Calculated properties

amorphous mixed oxide of indium, gallium and zinc in the atomic proportions 3:1:1, nearest metal to an H on metal at an O vacancy holding one H (charge +1)
functional: r2SCAN
remark: such values missed their lab check; a learned potential made the glass
site-averaged magnitude of the ⁶⁷Zn NMR quadrupolar coupling C_Q (6 such Zn sites): 18.9 MHz
lowest absolute value of C_Q(⁶⁷Zn) across 6 Zn-occupied sites: 8.9 MHz
largest absolute ⁶⁷Zn quadrupole coupling constant C_Q among 6 sites occupied by Zn: 31.2 MHz
⁶⁷Zn C_Q magnitude std. dev. (1σ, 6 Zn sites): 8.0 MHz

Si₂Cl₆* ⟶ SiCl₂SiCl₃* + Cl* on a 10.2 nm⁻² P-precovered, Si-terminated IrSi(011) surface (b < a < c), surface cell area 1.57 nm²
functional: optB88-vdW//rev-vdW-DF2
remark: not checked against measurements; the surface itself rearranges; the layer rearranges into a higher form than its reference, and a lower one may exist; an adsorbed state may be short-lived
reaction energy with each species adsorbed separately: 0.25 eV

Ni(CO)4 adsorbed on Si-terminated NiSi2(111) precovered with 15.6 Si per nm², 1.15 nm² cell
functional: optB88-vdW//rev-vdW-DF2
remark: the same calculation in rev-vdW-DF2 missed its lab check on clean surfaces
chemisorption or physisorption energy (negative if bound): -0.42 eV
change in adsorption energy relative to the clean surface (positive = weaker binding): 0.07 eV

SiHMe3 adsorbed on aminated monoclinic HfO2(001), with 3.8 bridging NH2 and 3.8 bridging OH per nm², intact molecule, surface coverage 0.95 nm^-2
functional: rev-vdW-DF2//r²SCAN+rVV10
remark: not checked against measurements; the surface is metastable, as it has a lower form
E_slab+ads − E_slab − E_ads,free: -0.48 eV

(0001) surface of ruthenium carrying 1.0 I per nm² on the terrace, etch step *RuI + *I → RuI2(g) (the Ru is an adatom, and takes I from the terrace), 1.01 nm² surface cell
functional: r²SCAN+rVV10
r(Ru-I) at the TS, bond formed: 3.14 Å
length of the shortest of 3 scissile Ru-I bonds in the transition-state geometry: 2.69 Å
Ru–I separation at the saddle point (longest of 3 bonds broken in the reaction): 3.18 Å
lower bound on the imaginary-mode wavenumber of the transition state: 47 cm-1

elementary step cyclo[C(CH₃)CH(O)CHCHCH]* → cyclo[C(CH₃)CH(O)CHCCH]* + H* on the Ir(100) surface
functional: r²SCAN+rVV10//rev-vdW-DF2
remark: not checked against measurements
reaction energy with each species adsorbed separately: 0.20 eV

rutile SnO₂, nearest-neighbor Sb_{Sn}–Al_{Sn} pair, charge +1, spin 1/2, about C1 symmetry, nucleus: Sn with 6 O at 2.03 to 2.22 Å, 2.22 Å from the atom with the most spin, the higher in isotropic coupling's size of 2 such
functional: HSE06
net spin within the atom's Voronoi cell: -0.006 electrons
integrated s spin density inside the atomic PAW sphere: -0.003 electrons
Np↑ − Np↓ in the atom's PAW sphere: -0.006 electrons
d-projected spin magnetization within the atom's PAW sphere: -0.002 electrons
f-orbital spin population in the atom's PAW sphere: 0.001 electrons

polar-oriented GaN with SiO₂ overlayers, Ga atom (bonded to 2 N at 2.18 to 2.21 Å with an angle of 94°; 2.6 Å from the defect's centre; 0.2 Å into the GaN from the interface at the Ga face (0001) of GaN) at an N vacancy with added O (charge -1; 1.4 Å into the GaN from the interface at the Ga face (0001) of GaN) in a stack
functional: HSE06 ΔSCF
remark: atoms' shifts narrowly missed their lab check; one small model of the interface
ΔEB(Ga 2p) relative to the same atom in the defect-free system: -1.92 eV

α-cristobalite SiO2(101) with 4.9 single silanols per nm², reaction O-Ta(NMe2)4* + H2O + H2O → O-Ta(NMe2)3(OH)* + HNMe2 + H2O (co-reactant's ligand exchange; following O-H* + Ta(NMe2)5 → O-Ta(NMe2)4* + HNMe2; the grafted Ta is bonded to one O of the surface), 1.63 nm² cell
functional: HSE06-D3(BJ)//r²SCAN+rVV10
E_LUMO − E_vac of the slab after reaction, with any gaseous byproduct removed: -1.15 eV

wurtzite AlN, nearest-neighbor V_{Al}–Ca_{Al} pair, total magnetic moment 1 μB for q = +1 and 0 μB for q = 0
functional: DD-r²SCAN
remark: the same atoms are lower as another defect
configuration coordinate displacement ΔQ for the +1/0 transition: 1.48 amu^½ Å
largest single-atom relaxation between charge states +1 and 0: 0.12 Å

the aqueous cleavage of the Si-Sb bond of Si(OH)3-SbH2 (a cluster model of antimony-doped silicon) by water, 3 further explicit waters, in pure water, associative path
functional: B3LYP-D4/C-PCM
remark: this method missed its lab check
free energy rise between the two structures that determine the ωB97M-V barrier (25 °C): 75.7 kJ mol⁻¹

LaCl3(10-10), ligand transfer Cl* + Sn(acac)2 → acac* + SnCl(acac), which hands acac to a top La atom (originally bonded to 8 Cl), 1.96 nm² cell
functional: transition-state theory on r²SCAN+rVV10
remark: this method missed its lab check on barriers; the products lie above the transition state
log10 of the rate coefficient in s⁻¹ for crossing the activation barrier from an intermediate, 150 °C: 9.0
log10 of the rate coefficient in s⁻¹ for crossing the activation barrier from an intermediate, 250 °C: 9.6
log10 of the rate coefficient in s⁻¹ for crossing the activation barrier from an intermediate, 350 °C: 10.1

bilayer of WSiGeN4 (N-Ge-N-W-N-Si-N from the bottom) on MoSi2N4 in AbBcBbA BaAcAaB stacking, site order bottom to top, uppercase = anion, coherently strained layers
functional: r²SCAN+rVV10
remark: not checked against measurements
computed electronic band gap: 1.65 eV

a 5-atom Pt cluster on θ-TaN(0001), with a full layer of NH in the places of the next N, lowest heaped or upright form
functional: PBEsol
remark: an idealized termination
closest Pt···Pt contact within the cluster: 2.43 Å
nearest-neighbour distance to surface N: 2.12 Å
cluster charge by Bader (QTAIM) partitioning: -0.06 e
ms of the cluster (Hirshfeld, net): 0.9 μ_B
cluster–substrate binding energy excluding the relaxation of the detached cluster (positive = bound): 4.16 eV

rock salt ZnO with Na on 16.7% of the cation sites and In on 16.7% of the cation sites, stress-free, one quasi-random Zn32Na8In8O48 cell
functional: PBEsol
remark: not checked against measurements
unit-cell dimension a: 4.382 Å

a single H adatom on bare anatase TiO2(101)
functional: HSE06+D3(BJ)//r²SCAN+rVV10
remark: not checked against measurements; the program warned about an electronic state
Eb of the adatom relative to the free atom (negative = bound): -2.016 eV

wurtzite BeO, B_{Be} defect, total spin moment of 0 μB in the -3 charge state and 1 μB in the -4 charge state, with a metastable structure in the -3 charge state
functional: r2SCAN
remark: the same atoms are lower as another defect; an unsure charge correction; such barriers missed their lab check, and real ones can be far lower
classical electron capture barrier at charge -3 from the configuration coordinate diagram: 0.10 eV
Marcus barrier for conduction-band electron capture by the -3 charge state: 0.07 eV

OsSi (space group #221), substrate-free layer, 0.76 nm thick, parallel to the (111) plane, 9 atomic planes thick, silicon outermost on each side
functional: RPBE on rescaled r²SCAN geometries
DOS at EF: 0.480 states/(eV atom)

NH₃ on Al/Co-terminated CoAl(110) in the presence of preadsorbed AlCl (6.6 × 10¹⁴ cm⁻²), surface cell area 0.91 nm²
functional: RPBE//rev-vdW-DF2
remark: the same calculation in rev-vdW-DF2 missed its lab check on clean surfaces
chemisorption or physisorption energy (negative if bound): -0.25 eV
change in adsorption energy relative to the clean surface (positive = weaker binding): 0.24 eV

CaF2(111), ligand transfer F* + Hacac → acac* + HF, which hands acac to a top Ca atom (originally bonded to 7 F), 1.52 nm² cell
functional: r²SCAN+rVV10
transition-state Bader charge of the reacting F atom: -0.79 e
transition-state Bader charge of the reacting H atom: 0.69 e
transition-state Bader charge of the reacting O atom: -1.25 e

hydroxylated m-ZrO₂(1̄11) at a bridging OH coverage of 4.5 nm⁻², Zr atom (in C4H12N2Zr; bonded to 2 N, and to 4 O of the surface) of the adsorbed product of the step O-H* + O-Zr(NMe2)3* → (O)2Zr(NMe2)2* + HNMe2 (earlier: Zr(NMe2)4 binds at O-H and loses NMe2 as HNMe2), adsorption density 0.75 nm⁻²
functional: HSE06 ΔSCF on r²SCAN+rVV10 geometries
remark: its lab check passed, but had no case like this; the product may have lower forms; less sure for a transition metal in a compound
ΔBE(Zr 3d5/2) vs. the substrate peak: -0.98 eV

amorphous Ga-Zn mixed oxide with a molar Ga-to-Zn ratio of 2:1, O atom (bonded to 2 Ga and 1 Zn; 1.69 Å from the defect) at an O vacancy (charge +2; the missing O was bonded to 2 Ga and 1 Zn; nearest metals Ga at 2.0 Å, Ga at 2.4 Å, Zn at 2.9 Å, Ga at 3.0 Å and Zn at 3.7 Å)
functional: r2SCAN
remark: not checked against measurements; a learned potential made the glass; includes a lasting rearrangement of the glass; without the cell's charged background, about 0.2 eV higher per unit of positive charge; with the core hole its sign may differ
O 1s binding energy shift in the initial-state approximation, relative to the O mean in the pristine film: 0.28 eV
initial-state O 1s core-level binding energy shift relative to the same atom in the defect-free structure: 0.39 eV

B1 MgO, Zr_{Mg} defect, total magnetic moment 0 μB for q = +2 and 1 μB for q = +1
functional: r2SCAN
remark: such energies were too low in their lab check
vertical emission energy for radiative capture of an electron by the defect in charge state +2: 0.28 eV
vertical optical transition energy for electron ionization at q = +1: 2.76 eV
vertical optical emission energy, defect to valence band, charge +1 before capture: 2.93 eV
vertical photoionisation energy for hole release from charge state +2: 5.41 eV

TaCl₅* → TaCl₄* + Cl* on Al-terminated Al₃Ta(110) with 7.2 Cl nm⁻² preadsorbed, surface cell area 1.4 nm²
functional: rev-vdW-DF2
remark: this method missed its lab check on clean surfaces' barriers; the barrier may be far too high, as the path may not begin at the reactant's lowest pose; the surface itself rearranges; counts from the reactant's rearranged layer; may include a further rebuilding of the surface; DFT didn't follow the whole path; it binds differently on the clean surface
ΔEa,app (covered − clean), with gas-phase reference states: 2.56 eV